Al3Cu2 [P-3m1], neutral aluminum on the copper site (Al_{Cu}), 30-atom cell, Al-rich / MACE-MPA-0 (machine-learned potential) / defect formation energy 0.99 eV